DFT results

crystal & space group & method & result \\
\hline
Co3(P2O7)2 & P-1 & r2SCAN+U & nearest-neighbour P–O distance 1.48 Å; nearest-neighbour Co–O distance 1.84 Å \\
Ti3Nb2B6 & Cmmm & DFT-r2SCAN & R at λ = 450 nm 48 %; R at λ = 550 nm 48 %; R at λ = 633 nm 53 %; R at λ = 650 nm 54 % \\
BaCaLa2Rh & P4/mmm & DFT-r2SCAN & number of 4d electrons per rhodium atom in filled states 8.4; centroid of the occupied Rh 4d PDOS (EF = 0) -2.69 eV \\
LaMnCuGe2 & I-4m2 & DFT-r2SCAN & Js 0.49 T; spin polarization ratio at the Fermi level -34 % \\
BaSrNp2O6 & Cmmm & r2SCAN+U & nearest-neighbour Np–O distance 2.23 Å; nearest-neighbour Sr–O distance 2.72 Å; nearest-neighbour Ba–O distance 2.75 Å \\
C14H21NO2S & P1 & r2SCAN+rVV10 & average partial charge on carbon by Bader partitioning 0.00 e; average partial charge on hydrogen by Bader partitioning 0.05 e; average partial charge on oxygen by Bader partitioning -1.39 e; average partial charge on nitrogen by Bader partitioning -1.43 e; average partial charge on sulfur by Bader partitioning 3.20 e \\
Fe2ScCl8 & Cm & r2SCAN+U+rVV10 & effective mass of holes at 8° to the c-axis 11 m0; hole eff. mass (b direction) 19 m0 \\
TlSr(CO3)2 & C2/c & DFT-r2SCAN & Vzz(C) 2.84 ×10²¹ V/m²; asymmetry parameter of the electric field gradient at C 0.28 \\